Calculated properties

Q: What does LAK on r2SCAN geometries give for an O atom (bonded to 1 In, 1 Ga and 1 Zn; 3.28 Å from the defect) at interstitial H (charge -1; as H on metal; nearest metals In at 1.7 Å, In at 3.0 Å, Ga at 3.2 Å, In at 3.3 Å and Zn at 3.6 Å) in amorphous InGaZnO4 of low density (4.75 g/cm³) (remark: such values missed their lab check; a learned potential made the glass; usually not the lowest form at this charge)?
A: The ¹⁷O quadrupole coupling constant (C_Q) is 5.00 MHz.